First-principles data

Calculations on Hg2 In30 O48 (P1) with r2SCAN yield a net magnetization of 0.00 Bohr magnetons per atom. With r2SCAN, we obtain for Hf1 N1 Ti3 (Pmn2$_{1}$) a net magnetization of 0.00 Bohr magnetons per atom. Calculations on BaRu2O6 (P-31m) with r2SCAN yield a net magnetization of 0.00 Bohr magnetons per atom. With r2SCAN+rVV10, we obtain for Ag1 As1 K1 Li1 S2 Se2 (C2) a net magnetization of 0.00 Bohr magnetons per atom.